Relaxed structures from a DFT study of these cases:
- a layer of atomic F on the Si-terminated tetragonal MoSi2(112) surface; 9.7 F atoms/nm²
- subsurface interstitial F under the Si-terminated tetragonal MoSi2(112) surface
- inward diffusion of F at the Si-terminated tetragonal MoSi2(112) surface
- outward diffusion of F at the Si-terminated tetragonal MoSi2(112) surface
- the transition state for diffusion of F into the Si-terminated tetragonal MoSi2(112) surface

They can include metastable forms, forms that only their symmetry keeps from distorting, and reference structures, such as a clean host or a free molecule. Many lattices were held, and may come from another functional. Learned potentials proposed many of the starting structures, and made any amorphous part.

A slab (8 F, 20 Mo and 48 Si atoms), relaxed in rev-vdW-DF2 with the first 20 atoms held:
76
Lattice="9.0932 0 0 -4.5466 9.0856 0 0 0 24" pbc="T T F"
Si 2.273 3.452 5.5
Si 6.82 3.452 5.5
Si -2.273 7.995 5.5
Si 2.273 7.995 5.5
Si 0 2.289 6.172
Si 4.546 2.289 6.172
Si 0 6.832 6.172
Si 4.546 6.832 6.172
Mo 2.273 1.168 6.82
Mo 6.82 1.168 6.82
Mo -2.273 5.711 6.82
Mo 2.273 5.711 6.82
Si 0 0.047 7.468
Si 4.546 0.047 7.468
Si 0 4.59 7.468
Si 4.546 4.59 7.468
Si 2.273 3.426 8.141
Si 6.82 3.426 8.141
Si -2.273 7.969 8.141
Si 2.273 7.969 8.141
Mo 0.001 2.296 8.791
Mo 4.547 2.296 8.791
Mo 0.001 6.839 8.791
Mo 4.547 6.839 8.791
Si 2.273 1.16 9.397
Si 6.82 1.16 9.397
Si -2.273 5.703 9.397
Si 2.273 5.703 9.397
Si 0.001 0.008 10.09
Si 4.548 0.008 10.09
Si 0.001 4.55 10.09
Si 4.548 4.55 10.09
Mo 2.274 3.425 10.749
Mo 6.82 3.425 10.749
Mo -2.273 7.967 10.749
Mo 2.274 7.967 10.749
Si 0 2.317 11.437
Si 4.547 2.317 11.437
Si 0 6.86 11.437
Si 4.547 6.86 11.437
Si 2.278 1.132 12.046
Si 6.824 1.132 12.046
Si -2.269 5.675 12.046
Si 2.278 5.675 12.046
Mo 0.005 0.034 12.715
Mo 4.552 0.034 12.715
Mo 0.005 4.577 12.715
Mo 4.552 4.577 12.715
Si 2.264 3.424 13.386
Si 6.811 3.424 13.386
Si -2.282 7.967 13.386
Si 2.264 7.967 13.386
Si 0.002 2.267 14.116
Si 4.549 2.267 14.116
Si 0.002 6.81 14.116
Si 4.549 6.809 14.116
Mo 2.288 1.123 14.592
Mo 6.834 1.123 14.592
Mo -2.259 5.665 14.592
Mo 2.288 5.665 14.592
Si -0.094 4.491 15.259
Si 4.453 4.491 15.259
Si -0.094 9.033 15.259
Si 4.453 9.033 15.259
Si 1.959 4.02 16.36
Si 6.506 4.02 16.36
Si -2.587 8.563 16.36
Si 1.959 8.563 16.36
F 2.264 2.391 16.555
F 6.811 2.391 16.555
F -2.282 6.934 16.555
F 2.265 6.934 16.555
F 1.98 4.45 17.912
F 6.526 4.45 17.912
F -2.567 8.992 17.912
F 1.979 8.992 17.912

A slab (8 F, 20 Mo and 48 Si atoms), relaxed in rev-vdW-DF2 with the first 20 atoms held:
76
Lattice="9.0932 0 0 -4.5466 9.0856 0 0 0 24" pbc="T T F"
Si 2.273 3.452 5.5
Si 6.82 3.452 5.5
Si -2.273 7.995 5.5
Si 2.273 7.995 5.5
Si 0 2.289 6.172
Si 4.546 2.289 6.172
Si 0 6.832 6.172
Si 4.546 6.832 6.172
Mo 2.273 1.168 6.82
Mo 6.82 1.168 6.82
Mo -2.273 5.711 6.82
Mo 2.273 5.711 6.82
Si 0 0.047 7.468
Si 4.546 0.047 7.468
Si 0 4.59 7.468
Si 4.546 4.59 7.468
Si 2.273 3.426 8.141
Si 6.82 3.426 8.141
Si -2.273 7.969 8.141
Si 2.273 7.969 8.141
Mo -0.001 2.296 8.78
Mo 4.547 2.295 8.778
Mo 0 6.837 8.771
Mo 4.547 6.834 8.78
Si 2.274 1.159 9.4
Si 6.819 1.161 9.403
Si -2.275 5.699 9.407
Si 2.277 5.698 9.402
Si 0.001 0.004 10.091
Si 4.547 0.016 10.11
Si 0.001 4.551 10.118
Si 4.551 4.556 10.135
Mo 2.272 3.418 10.741
Mo -2.281 7.965 10.734
Mo 2.283 7.969 10.733
Mo 6.824 3.419 10.757
Si -0.005 2.297 11.403
Si 4.546 2.313 11.398
Si -0.002 6.828 11.353
Si 4.55 6.843 11.422
Si 2.277 1.155 12.068
Si 6.811 1.157 12.075
Si -2.278 5.67 12.094
Si 2.284 5.681 12.066
Mo -0.004 0.009 12.7
Mo 4.547 0.018 12.665
Mo 0.003 4.565 12.67
Mo 4.553 4.567 12.712
Si -2.242 7.977 13.329
Si 2.247 7.972 13.329
Si 2.225 3.44 13.386
Si 6.853 3.441 13.47
Si -0.007 6.819 13.89
Si 0.004 2.225 14.027
Si 4.565 2.285 13.987
Si 4.551 6.785 14.139
Mo 2.286 1.123 14.596
Mo 6.805 1.063 14.621
Mo 2.232 5.694 14.607
Mo -2.211 5.702 14.676
Si 0.015 0.058 15.272
Si 4.516 0.577 15.708
Si 2.585 3.345 15.931
Si 4.408 4.994 15.912
Si 0.094 5.503 15.893
Si -2.456 7.901 15.947
Si 2.421 7.856 15.932
F 6.933 2.434 16.472
Si 6.679 4.1 16.463
F 4.59 0.807 17.323
F 4.356 5.721 17.39
F 2.139 3.335 17.497
F 0.077 5.767 17.496
F 2.417 7.979 17.545
F -2.39 7.996 17.562
F 6.74 4.289 18.051

A slab (8 F, 20 Mo and 48 Si atoms), relaxed in rev-vdW-DF2 with the first 20 atoms held:
76
Lattice="9.0932 0 0 -4.5466 9.0856 0 0 0 24" pbc="T T F"
Si 2.273 3.452 5.5
Si 6.82 3.452 5.5
Si -2.273 7.995 5.5
Si 2.273 7.995 5.5
Si 0 2.289 6.172
Si 4.546 2.289 6.172
Si 0 6.832 6.172
Si 4.546 6.832 6.172
Mo 2.273 1.168 6.82
Mo 6.82 1.168 6.82
Mo -2.273 5.711 6.82
Mo 2.273 5.711 6.82
Si 0 0.047 7.468
Si 4.546 0.047 7.468
Si 0 4.59 7.468
Si 4.546 4.59 7.468
Si 2.273 3.426 8.141
Si 6.82 3.426 8.141
Si -2.273 7.969 8.141
Si 2.273 7.969 8.141
Mo 0 2.294 8.782
Mo 4.547 2.294 8.782
Mo 0 6.837 8.782
Mo 4.547 6.837 8.781
Si 2.273 1.157 9.402
Si 6.82 1.157 9.402
Si -2.274 5.7 9.402
Si 2.273 5.7 9.402
Si 0.001 0.012 10.119
Si 4.547 0.012 10.12
Si 0.001 4.555 10.12
Si 4.547 4.555 10.119
Mo 2.273 3.423 10.75
Mo 6.82 3.423 10.75
Mo -2.273 7.966 10.75
Mo 2.273 7.966 10.75
Si -0.001 2.293 11.367
Si 4.546 2.293 11.366
Si -0.001 6.836 11.366
Si 4.545 6.836 11.366
Si 2.273 1.15 12.093
Si 6.82 1.15 12.093
Si -2.273 5.693 12.092
Si 2.273 5.693 12.093
Mo -0.001 0.018 12.691
Mo 4.546 0.017 12.691
Mo -0.001 4.56 12.691
Mo 4.546 4.56 12.69
Si 2.274 3.453 13.353
Si 6.818 3.453 13.353
Si -2.274 7.996 13.353
Si 2.272 7.996 13.353
Si -0.001 2.266 13.937
Si 4.545 2.265 13.935
Si -0.001 6.807 13.938
Si 4.545 6.809 13.934
Mo 2.273 1.126 14.678
Mo 6.818 1.126 14.678
Mo -2.275 5.669 14.678
Mo 2.274 5.669 14.678
Si -0.002 0.829 15.889
Si 4.545 0.835 15.89
Si 2.265 3.389 15.933
Si 6.821 3.39 15.933
Si -0.001 5.371 15.888
Si 4.545 5.38 15.891
Si -2.278 7.932 15.933
Si 2.272 7.932 15.933
F 0 1.066 17.494
F 4.546 1.07 17.496
F 2.267 3.422 17.55
F 6.812 3.422 17.55
F 0 5.61 17.493
F 4.546 5.615 17.497
F -2.275 7.965 17.549
F 2.265 7.964 17.55

A slab (8 F, 20 Mo and 48 Si atoms), relaxed in rev-vdW-DF2 with the first 20 atoms held:
76
Lattice="9.0932 0 0 -4.5466 9.0856 0 0 0 24" pbc="T T F"
Si 2.273 3.452 5.5
Si 6.82 3.452 5.5
Si -2.273 7.995 5.5
Si 2.273 7.995 5.5
Si 0 2.289 6.172
Si 4.546 2.289 6.172
Si 0 6.832 6.172
Si 4.546 6.832 6.172
Mo 2.273 1.168 6.82
Mo 6.82 1.168 6.82
Mo -2.273 5.711 6.82
Mo 2.273 5.711 6.82
Si 0 0.047 7.468
Si 4.546 0.047 7.468
Si 0 4.59 7.468
Si 4.546 4.59 7.468
Si 2.273 3.426 8.141
Si 6.82 3.426 8.141
Si -2.273 7.969 8.141
Si 2.273 7.969 8.141
Mo 0 2.296 8.791
Mo 4.547 2.296 8.791
Mo 0.001 6.839 8.791
Mo 4.548 6.839 8.791
Si 2.273 1.161 9.398
Si 6.82 1.161 9.398
Si -2.273 5.703 9.398
Si 2.273 5.703 9.398
Si 0 0.007 10.09
Si 4.547 0.007 10.09
Si 0.001 4.55 10.09
Si 4.547 4.55 10.09
Mo 2.275 3.425 10.749
Mo 6.822 3.425 10.749
Mo -2.275 7.968 10.749
Mo 2.272 7.968 10.749
Si 0.002 2.317 11.438
Si 4.549 2.317 11.438
Si -0.003 6.86 11.437
Si 4.544 6.86 11.437
Si 2.275 1.132 12.046
Si 6.822 1.132 12.046
Si -2.275 5.675 12.045
Si 2.272 5.675 12.045
Mo 0.004 0.034 12.715
Mo 4.55 0.034 12.715
Mo -0.004 4.577 12.714
Mo 4.542 4.577 12.714
Si 2.281 3.423 13.384
Si 6.828 3.424 13.384
Si -2.279 7.966 13.385
Si 2.268 7.966 13.385
Si 0.002 2.266 14.116
Si 4.549 2.266 14.116
Si -0.002 6.809 14.116
Si 4.545 6.809 14.116
Mo 2.283 1.121 14.592
Mo 6.83 1.121 14.592
Mo -2.283 5.664 14.591
Mo 2.264 5.664 14.591
Si 0.105 4.487 15.257
Si 4.651 4.487 15.257
Si -0.103 9.03 15.258
Si 4.444 9.03 15.257
Si -1.942 4.021 16.361
Si 2.604 4.021 16.361
Si -2.602 8.563 16.362
Si 1.945 8.562 16.361
F 2.301 2.392 16.557
F 6.848 2.392 16.558
F -2.299 6.933 16.556
F 2.248 6.933 16.556
F -1.959 4.456 17.911
F 2.588 4.456 17.911
F -2.582 8.994 17.913
F 1.965 8.994 17.912

A slab (8 F, 20 Mo and 48 Si atoms), relaxed in rev-vdW-DF2 with the first 20 atoms held:
76
Lattice="9.0932 0 0 -4.5466 9.0856 0 0 0 24" pbc="T T F"
Si 2.273 3.452 5.5
Si 6.82 3.452 5.5
Si -2.273 7.995 5.5
Si 2.273 7.995 5.5
Si 0 2.289 6.172
Si 4.546 2.289 6.172
Si 0 6.832 6.172
Si 4.546 6.832 6.172
Mo 2.273 1.168 6.82
Mo 6.82 1.168 6.82
Mo -2.273 5.711 6.82
Mo 2.273 5.711 6.82
Si 0 0.047 7.468
Si 4.546 0.047 7.468
Si 0 4.59 7.468
Si 4.546 4.59 7.468
Si 2.273 3.426 8.141
Si 6.82 3.426 8.141
Si -2.273 7.969 8.141
Si 2.273 7.969 8.141
Mo 0.001 2.29 8.789
Mo 4.548 2.295 8.785
Mo 0.001 6.837 8.772
Mo 4.545 6.838 8.798
Si 2.273 1.163 9.406
Si 6.821 1.165 9.403
Si -2.277 5.699 9.413
Si 2.277 5.699 9.411
Si 0.004 0.008 10.09
Si 4.546 0.017 10.104
Si 0 4.525 10.077
Si 4.549 4.544 10.098
Mo 2.276 3.43 10.752
Mo 6.816 3.422 10.757
Mo -2.275 7.964 10.764
Mo 2.277 7.964 10.765
Si -0.009 6.794 11.292
Si 4.542 2.301 11.428
Si 4.558 6.831 11.43
Si 0.002 2.316 11.451
Si 2.307 1.14 12.058
Si 6.798 1.139 12.061
Si -2.23 5.69 12.125
Si 2.246 5.679 12.104
Mo 0.018 0.016 12.705
Mo 4.546 0.045 12.678
Mo -0.014 4.503 12.686
Mo 4.561 4.568 12.711
Si 2.249 3.44 13.42
Si 6.814 3.41 13.424
Si -2.351 7.98 13.444
Si 2.436 7.956 13.368
F 0.188 7.166 13.716
Si 4.54 2.316 14.042
Si -0.036 2.228 14.085
Si 4.573 6.771 14.104
Mo 6.762 1.048 14.612
Mo 2.277 1.142 14.623
Mo -2.254 5.64 14.703
Mo 2.302 5.657 14.682
Si 8.948 0.017 15.238
Si -0.01 4.383 15.246
Si 4.444 0.266 15.31
Si 4.423 4.468 15.272
Si -0.055 6.828 15.428
Si 1.947 8.085 16.188
Si 6.464 3.938 16.397
F 2.244 2.43 16.493
Si -2.798 8.657 16.479
F 6.756 2.298 16.572
Si 1.943 4.124 16.703
F -2.603 7.03 16.764
F 3.034 6.985 16.841
F 1.404 8.584 17.659
F 1.721 0.093 18.003
F 6.431 4.321 17.962

A slab (8 F, 20 Mo and 48 Si atoms), relaxed in rev-vdW-DF2 with the first 20 atoms held:
76
Lattice="9.0932 0 0 -4.5466 9.0856 0 0 0 24" pbc="T T F"
Si 2.273 3.452 5.5
Si 6.82 3.452 5.5
Si -2.273 7.995 5.5
Si 2.273 7.995 5.5
Si 0 2.289 6.172
Si 4.546 2.289 6.172
Si 0 6.832 6.172
Si 4.546 6.832 6.172
Mo 2.273 1.168 6.82
Mo 6.82 1.168 6.82
Mo -2.273 5.711 6.82
Mo 2.273 5.711 6.82
Si 0 0.047 7.468
Si 4.546 0.047 7.468
Si 0 4.59 7.468
Si 4.546 4.59 7.468
Si 2.273 3.426 8.141
Si 6.82 3.426 8.141
Si -2.273 7.969 8.141
Si 2.273 7.969 8.141
Mo 0 2.294 8.763
Mo 4.546 2.296 8.805
Mo 0.001 6.839 8.788
Mo 4.548 6.831 8.791
Si 2.279 1.157 9.413
Si 6.814 1.156 9.411
Si -2.275 5.707 9.407
Si 2.275 5.706 9.405
Si 4.547 0.001 10.1
Si 4.549 4.548 10.094
Si 0 4.561 10.103
Si 4.547 9.058 10.071
Mo 2.269 3.422 10.769
Mo 6.827 3.418 10.77
Mo -2.272 7.973 10.757
Mo 2.271 7.97 10.756
Si 0.003 2.23 11.255
Si 4.546 2.286 11.437
Si -0.003 6.855 11.431
Si 4.546 6.852 11.446
Si 2.239 1.146 12.118
Si 6.864 1.14 12.111
Si -2.248 5.679 12.065
Si 2.252 5.679 12.057
Mo 4.553 0.028 12.727
Mo -0.006 4.63 12.681
Mo 4.557 4.556 12.705
Mo 4.547 9.023 12.699
Si 2.385 3.427 13.444
Si 6.717 3.425 13.435
Si 2.258 7.947 13.421
Si -2.285 7.964 13.424
F 0.02 2.635 13.474
Si 4.558 2.21 14.097
Si 0.001 6.823 14.059
Si 4.551 6.764 14.056
Mo 2.257 5.641 14.615
Mo 2.318 1.113 14.704
Mo 6.82 1.106 14.689
Mo -2.246 5.646 14.651
Si 0.012 2.242 15.19
Si 4.448 4.532 15.239
Si 4.396 8.927 15.237
Si -0.118 9.006 15.28
Si 0.035 4.668 15.356
Si 1.863 8.538 16.42
Si 6.437 4.09 16.482
Si -2.704 8.577 16.456
F 2.541 2.463 16.591
F 2.237 6.923 16.613
F -2.29 6.961 16.594
F 6.586 2.447 16.708
Si 2.581 4.183 16.83
F 6.412 4.548 18.025
F -2.767 8.943 18.025
F 1.848 8.955 17.979

A slab (8 F, 20 Mo and 48 Si atoms), relaxed in rev-vdW-DF2 with the first 20 atoms held:
76
Lattice="9.0932 0 0 -4.5466 9.0856 0 0 0 24" pbc="T T F"
Si 2.273 3.452 5.5
Si 6.82 3.452 5.5
Si -2.273 7.995 5.5
Si 2.273 7.995 5.5
Si 0 2.289 6.172
Si 4.546 2.289 6.172
Si 0 6.832 6.172
Si 4.546 6.832 6.172
Mo 2.273 1.168 6.82
Mo 6.82 1.168 6.82
Mo -2.273 5.711 6.82
Mo 2.273 5.711 6.82
Si 0 0.047 7.468
Si 4.546 0.047 7.468
Si 0 4.59 7.468
Si 4.546 4.59 7.468
Si 2.273 3.426 8.141
Si 6.82 3.426 8.141
Si -2.273 7.969 8.141
Si 2.273 7.969 8.141
Mo 0 2.294 8.791
Mo 4.548 2.287 8.791
Mo 0.001 6.841 8.803
Mo 4.545 6.839 8.76
Si 2.275 1.164 9.407
Si 6.819 1.164 9.408
Si -2.267 5.7 9.411
Si 2.267 5.7 9.411
Si 0.002 0.015 10.105
Si 4.549 0.003 10.094
Si 0.001 4.547 10.101
Si 4.547 4.512 10.07
Mo 2.272 3.425 10.759
Mo 6.821 3.423 10.757
Mo -2.282 7.969 10.765
Mo 2.285 7.967 10.777
Si 4.55 6.763 11.246
Si -0.001 2.311 11.436
Si 4.544 2.308 11.445
Si -0.002 6.833 11.438
Si 2.249 1.134 12.067
Si 6.848 1.135 12.069
Si -2.303 5.688 12.114
Si 2.31 5.685 12.106
Mo 4.547 0.013 12.723
Mo 0 0.079 12.709
Mo 4.556 4.485 12.689
Mo -0.003 4.58 12.696
Si 2.253 3.429 13.425
Si 6.815 3.433 13.426
Si -2.167 7.964 13.437
F 4.544 7.143 13.455
Si 2.16 7.959 13.454
Si 4.561 2.23 14.046
Si -0.003 2.293 14.072
Si 0.007 6.75 14.111
Mo 2.257 1.121 14.647
Mo 6.842 1.118 14.648
Mo 2.252 5.622 14.679
Mo -2.223 5.658 14.698
Si 4.548 0.003 15.233
Si 4.321 4.344 15.241
Si 4.533 6.76 15.174
Si -0.06 4.455 15.277
Si 0.006 0.111 15.353
Si 6.349 4.043 16.44
F 2.217 2.431 16.517
Si -1.998 8.668 16.502
Si 1.979 8.69 16.539
F 6.806 2.44 16.581
Si 1.84 4.122 16.705
F -2.04 7.021 16.724
F 2.091 7.081 16.864
F 2.605 0.039 18.043
F 6.426 0.162 18.047
F 6.256 4.408 18.009

A slab (8 F, 20 Mo and 48 Si atoms), relaxed in rev-vdW-DF2 with the first 20 atoms held:
76
Lattice="9.0932 0 0 -4.5466 9.0856 0 0 0 24" pbc="T T F"
Si 2.273 3.452 5.5
Si 6.82 3.452 5.5
Si -2.273 7.995 5.5
Si 2.273 7.995 5.5
Si 0 2.289 6.172
Si 4.546 2.289 6.172
Si 0 6.832 6.172
Si 4.546 6.832 6.172
Mo 2.273 1.168 6.82
Mo 6.82 1.168 6.82
Mo -2.273 5.711 6.82
Mo 2.273 5.711 6.82
Si 0 0.047 7.468
Si 4.546 0.047 7.468
Si 0 4.59 7.468
Si 4.546 4.59 7.468
Si 2.273 3.426 8.141
Si 6.82 3.426 8.141
Si -2.273 7.969 8.141
Si 2.273 7.969 8.141
Mo 0.007 2.278 8.819
Mo 4.539 2.278 8.821
Mo 0.018 6.849 8.789
Mo 4.529 6.849 8.79
Si 6.82 1.129 9.323
Si 2.273 1.134 9.409
Si -2.274 5.74 9.374
Si 2.273 5.676 9.395
Si -0.018 4.561 10.083
Si 4.564 4.561 10.084
Si 0.019 9.081 10.133
Si 4.528 9.08 10.133
Mo 6.819 3.595 10.599
Mo 2.272 3.411 10.762
Mo 2.273 7.884 10.751
Mo -2.275 7.955 10.781
Si 0.147 2.288 11.454
Si 4.395 2.29 11.452
Si -0.015 6.801 11.456
Si 4.558 6.804 11.466
F 6.809 2.005 11.836
Si 2.275 1.063 12.102
Si -2.273 5.631 12.092
Si 2.276 5.618 12.086
Si 6.825 0.494 12.414
Mo -0.043 4.5 12.728
Mo 4.592 4.497 12.744
Mo -4.503 9.013 12.801
Mo -0.037 9.004 12.803
Si 2.252 3.346 13.423
Si -2.289 7.887 13.453
Si 6.813 3.431 13.688
Si 2.262 7.719 13.733
Si 4.584 2.168 14.149
Si -0.041 2.179 14.177
Si -0.025 6.697 14.183
Si 4.563 6.704 14.215
Mo 2.284 1.072 14.636
Mo 2.263 5.498 14.657
Mo -2.252 5.62 14.707
Mo 6.832 0.967 14.81
Si -0.023 4.383 15.326
Si 4.402 4.352 15.326
Si -0.141 8.929 15.352
Si 4.495 8.936 15.373
Si -2.532 8.513 16.446
F 2.233 2.33 16.523
Si 6.471 3.974 16.477
Si 1.847 8.448 16.563
F 6.788 2.348 16.714
F -2.263 6.877 16.669
Si 1.95 4.023 16.794
F 2.207 6.836 16.758
F 6.444 4.421 18.025
F -2.491 8.973 17.989
F 1.786 8.878 18.115

A slab (8 F, 20 Mo and 48 Si atoms), relaxed in rev-vdW-DF2 with the first 20 atoms held:
76
Lattice="9.0932 0 0 -4.5466 9.0856 0 0 0 24" pbc="T T F"
Si 2.273 3.452 5.5
Si 6.82 3.452 5.5
Si -2.273 7.995 5.5
Si 2.273 7.995 5.5
Si 0 2.289 6.172
Si 4.546 2.289 6.172
Si 0 6.832 6.172
Si 4.546 6.832 6.172
Mo 2.273 1.168 6.82
Mo 6.82 1.168 6.82
Mo -2.273 5.711 6.82
Mo 2.273 5.711 6.82
Si 0 0.047 7.468
Si 4.546 0.047 7.468
Si 0 4.59 7.468
Si 4.546 4.59 7.468
Si 2.273 3.426 8.141
Si 6.82 3.426 8.141
Si -2.273 7.969 8.141
Si 2.273 7.969 8.141
Mo 0.001 2.293 8.818
Mo 4.553 2.291 8.794
Mo -0.008 6.839 8.802
Mo 4.545 6.84 8.808
Si 2.271 1.153 9.397
Si 6.827 1.159 9.401
Si -2.278 5.695 9.399
Si 2.264 5.705 9.4
Si 9.082 0.005 10.105
Si 4.534 4.544 10.115
Si -0.011 4.558 10.101
Si -0.009 9.072 10.08
Mo 2.221 3.427 10.697
Mo 6.829 3.424 10.771
Mo -2.282 7.954 10.768
Mo 2.257 7.971 10.772
Si 4.664 2.236 11.336
Si 4.536 6.844 11.448
Si 0.02 2.313 11.473
Si -0.022 6.868 11.456
Si 2.227 1.021 12.044
Si 6.836 1.122 12.079
Si -2.282 5.677 12.058
Si 2.222 5.742 12.082
Mo 4.528 0.071 12.744
F 2.895 3.285 12.725
Mo -0.029 4.583 12.739
Mo 9.062 0.011 12.752
Mo 4.574 4.623 12.752
Si 6.761 3.411 13.429
Si -2.307 7.956 13.437
Si 2.231 7.968 13.414
Si -0.118 2.188 14.115
Si -0.033 6.81 14.135
Si 4.519 6.812 14.146
Si 1.828 3.465 14.153
Si 4.552 2.186 14.363
Mo -2.304 5.647 14.615
Mo 2.231 1.073 14.728
Mo 6.802 1.097 14.654
Mo 2.251 5.718 14.667
Si 4.335 4.471 15.303
Si -0.14 8.974 15.33
Si 4.403 8.971 15.316
Si -0.12 4.589 15.399
Si 6.386 4.004 16.387
Si -2.665 8.535 16.47
Si 1.91 8.576 16.456
F 6.829 2.407 16.615
F -2.331 6.903 16.596
F 2.092 2.415 16.708
F 2.238 6.958 16.674
Si 1.737 4.128 16.915
F 6.382 4.456 17.935
F -2.672 8.9 18.036
F 1.91 9.034 18

A slab (8 F, 20 Mo and 48 Si atoms), relaxed in rev-vdW-DF2 with the first 20 atoms held:
76
Lattice="9.0932 0 0 -4.5466 9.0856 0 0 0 24" pbc="T T F"
Si 2.273 3.452 5.5
Si 6.82 3.452 5.5
Si -2.273 7.995 5.5
Si 2.273 7.995 5.5
Si 0 2.289 6.172
Si 4.546 2.289 6.172
Si 0 6.832 6.172
Si 4.546 6.832 6.172
Mo 2.273 1.168 6.82
Mo 6.82 1.168 6.82
Mo -2.273 5.711 6.82
Mo 2.273 5.711 6.82
Si 0 0.047 7.468
Si 4.546 0.047 7.468
Si 0 4.59 7.468
Si 4.546 4.59 7.468
Si 2.273 3.426 8.141
Si 6.82 3.426 8.141
Si -2.273 7.969 8.141
Si 2.273 7.969 8.141
Mo 0.009 2.3 8.806
Mo 4.533 2.286 8.798
Mo 4.548 6.809 8.848
Mo 0.016 6.858 8.797
Si -2.226 5.718 9.322
Si 6.818 1.145 9.407
Si 2.266 1.173 9.419
Si 2.23 5.722 9.413
Si 4.384 4.496 9.94
Si 0.019 0.017 10.113
Si 4.531 0.039 10.116
Si -0.016 4.562 10.124
Mo 6.896 3.323 10.697
Mo 2.262 3.432 10.797
Mo -2.267 7.993 10.795
Mo 2.272 7.991 10.766
Si 0.108 6.894 11.389
Si -0.009 2.303 11.479
Si 4.564 2.357 11.501
Si 4.447 6.956 11.514
F 6.033 4.995 11.629
Si 6.799 1.143 12.091
Si 2.276 1.156 12.1
Si 2.26 5.684 12.1
Si -1.891 6.085 12.354
Mo -0.01 4.57 12.737
Mo 4.532 0.036 12.762
Mo -0.009 0.069 12.781
Mo 4.431 4.584 12.923
Si 2.252 7.962 13.45
Si 2.235 3.427 13.466
Si 6.809 3.397 13.546
Si -2.371 8.077 13.535
Si -0.029 2.287 14.216
Si 4.525 2.272 14.169
Si 0.001 6.822 14.237
Si 4.528 6.819 14.218
Mo 2.249 5.674 14.641
Mo 6.802 1.111 14.657
Mo 2.268 1.158 14.687
Mo -2.262 5.667 14.724
Si -0.004 4.485 15.344
Si 4.409 9.043 15.339
Si -0.13 9.051 15.312
Si 4.349 4.465 15.44
Si 1.898 8.56 16.436
Si 6.448 4.003 16.474
Si -2.643 8.62 16.478
F 2.21 2.437 16.556
F 6.778 2.374 16.634
F -2.319 6.985 16.65
F 2.218 6.94 16.663
Si 1.995 4.148 16.834
F 6.514 4.417 18.031
F -2.643 9.025 18.036
F 1.883 9.012 17.982

A slab (8 F, 20 Mo and 48 Si atoms), relaxed in rev-vdW-DF2 with the first 20 atoms held:
76
Lattice="9.0932 0 0 -4.5466 9.0856 0 0 0 24" pbc="T T F"
Si 2.273 3.452 5.5
Si 6.82 3.452 5.5
Si -2.273 7.995 5.5
Si 2.273 7.995 5.5
Si 0 2.289 6.172
Si 4.546 2.289 6.172
Si 0 6.832 6.172
Si 4.546 6.832 6.172
Mo 2.273 1.168 6.82
Mo 6.82 1.168 6.82
Mo -2.273 5.711 6.82
Mo 2.273 5.711 6.82
Si 0 0.047 7.468
Si 4.546 0.047 7.468
Si 0 4.59 7.468
Si 4.546 4.59 7.468
Si 2.273 3.426 8.141
Si 6.82 3.426 8.141
Si -2.273 7.969 8.141
Si 2.273 7.969 8.141
Mo -0.01 2.3 8.807
Mo 4.55 2.296 8.791
Mo 0.002 6.834 8.795
Mo 4.554 6.83 8.801
Si 2.269 1.159 9.4
Si 6.82 1.161 9.402
Si -2.267 5.707 9.412
Si 2.275 5.698 9.394
Si 0.011 0.005 10.101
Si 4.535 4.549 10.094
Si 0.006 4.56 10.112
Si 0.01 9.083 10.093
Mo 2.288 7.945 10.743
Mo 2.272 3.428 10.763
Mo 6.827 3.428 10.776
Mo -2.255 7.965 10.762
Si 4.476 2.273 11.382
Si -0.019 2.323 11.459
Si 4.567 6.839 11.451
Si 0.016 6.865 11.455
Si 6.848 1.014 12.024
Si 2.258 5.677 12.046
Si 2.276 1.133 12.057
Si -2.207 5.74 12.115
Mo 0.055 0.01 12.708
Mo 4.537 0.062 12.717
Mo 0.025 4.592 12.724
Mo 4.618 4.571 12.726
F 6.373 3.314 12.868
Si 2.298 3.432 13.409
Si 2.313 7.912 13.39
Si -2.255 7.982 13.413
Si 0.077 2.194 14.051
Si 0.013 6.834 14.154
Si 4.582 6.815 14.192
Si 4.578 2.156 14.309
Mo 6.867 0.983 14.604
Mo 2.288 1.146 14.623
Mo 2.306 5.668 14.558
Si 7.227 3.366 14.65
Mo -2.225 5.732 14.772
Si 4.306 4.414 15.266
Si 0.022 8.988 15.333
Si 4.564 8.984 15.302
Si 0.102 4.682 15.389
F 2.196 2.469 16.49
Si -2.302 8.72 16.473
Si 2.244 8.747 16.535
F -2.135 7.078 16.644
F 2.31 7.072 16.59
Si 2.046 4.192 16.78
Si 5.987 4.529 16.868
F 6.488 3.192 17.622
F 2.217 0.05 18.023
F 5.53 5.455 18.111
F 2.243 9.034 18.116
